Formula & Space group & System & Theory & Remark & Largest shift of a host atom [Å] \\
\hline
In2S & R-3m & neutral In interstitial, 24-atom cell & GGA-PBEsol & - & 3.065 \\
TiMo5Ge2 & P-4m2 & neutral Ge-on-Mo antisite (next to 2 Ti), 32-atom cell & r2SCAN meta-GGA & - & 0.071 \\
BeHg$_6$Te$_7$ & R3 & neutral interstitial copper (Cu$_{\mathrm{i}}$), 28-atom cell & r2SCAN meta-GGA & - & 0.265 \\
SnZnSe$_2$ & Pmmn & neutral interstitial oxygen (O$_{\mathrm{i}}$), 32-atom cell & r2SCAN meta-GGA & - & 1.254 \\
K2Cd2STe2 & C2/m & neutral Te interstitial, 28-atom cell & HSE06 hybrid DFT & - & 0.993 \\
Hf$_3$ZrSe$_6$Te$_2$ & P2/m & neutral interstitial hydrogen (H$_{\mathrm{i}}$), 24-atom cell & r2SCAN+D3(BJ) & - & 0.196 \\
La$_2$NbO$_5$ & I4/m & neutral interstitial fluorine (F$_{\mathrm{i}}$), 32-atom cell & r2SCAN meta-GGA & - & 0.193 \\
SrHf$_2$N$_3$ & Immm & neutral hafnium interstitial (Hf$_{\mathrm{i}}$), 30-atom cell & r2SCAN meta-GGA & - & 0.477 \\
Ge$_8$SSe$_6$Te & P1 & neutral tellurium interstitial (Te$_{\mathrm{i}}$), 32-atom cell & GGA-PBEsol & - & 2.274 \\
CrZrCN & R3m & neutral interstitial hydrogen (H$_{\mathrm{i}}$), 28-atom cell & r2SCAN meta-GGA & not the ground state & 0.143 \\
ScAl$_2$N$_3$ & Cm & neutral interstitial fluorine (F$_{\mathrm{i}}$), 36-atom cell & r2SCAN meta-GGA & - & 0.173 \\
Ba$_2$Rh & P$\bar{3}$m1 & neutral interstitial hydrogen (H$_{\mathrm{i}}$), 27-atom cell & r2SCAN meta-GGA & - & 1.144 \\
Ta$_2$W$_2$S$_3$Se$_5$ & Pm & neutral selenium interstitial (Se$_{\mathrm{i}}$), 24-atom cell & r2SCAN+D3(BJ) & doubtful: the cells may differ in a second way, such as a distortion that only some of them made, so their differences needn't come from the stated change & 2.148 \\
Zr$_4$IrPt & P4/mcc & neutral platinum interstitial (Pt$_{\mathrm{i}}$), 24-atom cell & r2SCAN meta-GGA & - & 0.475 \\
CeMnSi & P4/nmm & neutral interstitial hydrogen (H$_{\mathrm{i}}$), 24-atom cell & GGA-PBEsol & - & 0.073 \\
Sc6InS4 & P21/m & neutral Sc interstitial, 44-atom cell & r2SCAN meta-GGA & - & 0.463 \\